Computed values

rev-vdW-DF2 gives Pd₃Rh (space group #221) (in the Pd₃Ag lattice) a computed bandgap energy of 0.00 eV. SCAN+rVV10 predicts that Al2Ga2N3P (space group Cm) has a computed bandgap energy of 0.55 eV.